| Compound | Symmetry | Method | Remark | net magnetic moment μ [μB per atom] |
|---|---|---|---|---|
| Li2SbF5 | Cm | DFT-r2SCAN | - | 0.00 |
| C15 NbCo2 | Fd-3m | DFT-r2SCAN | - | 1.11 |
| Al6ZnCu6 | Immm | DFT-r2SCAN | - | 0.00 |
| Al4Cu8Er | I4/mmm | DFT-r2SCAN | 4f moments left out | 0.00 |